Computed values

Within HSE06, ZnPb2SeS2 (C2/c) is found to have a formation energy of -0.55 eV per atom.
Within PET-OMat-S (machine-learned potential), Ga2BaSiSe6 (P1) is found to have a formation energy of -0.89 eV per atom.
ZnMgS2 (I-42d) was studied in vdW-DF-cx (remark: doubtful: it includes the strain energy of another functional's geometry), where its formation energy equals -1.19 eV per atom.
Within PBEsol, Al4Zn2PdNiEu2 (Amm2) is found to have a formation energy of -0.50 eV per atom.